At the r2SCAN level, an O atom (bonded to 3 In and 1 Ga; 3.23 Å from the defect) at an O vacancy (charge 0; the missing O was bonded to 2 Ga and 1 Zn; nearest metals Zn at 1.5 Å, Ga at 1.5 Å, Ga at 2.6 Å, In at 3.3 Å and In at 3.8 Å) in low-density amorphous InGaZnO4 (5.24 g/cm³) (remark: such values missed their lab check; a learned potential made the glass; includes a lasting rearrangement of the glass) shows a quadrupole coupling C_Q of ¹⁷O of 1.96 MHz and a field-gradient asymmetry η of 0.63.